Simulation summary

When a 2D form of SnZrS4 (space group Cm) (4-layer) is calculated with LDA, the ionisation energy is 6.7 eV.
We ran r2SCAN on Bi4SrBaS12 (space group C2/m) (remark: doubtful) and found that its directionally averaged hole effective mass (harmonic mean) is 2.440 m0.